Simulation summary

[r2SCAN meta-GGA] Gd2Si2O7 (P21/c), (10-1) surface, ending in O over O, O and O: μ_loc (topmost Gd atoms) = 6.81 μ_B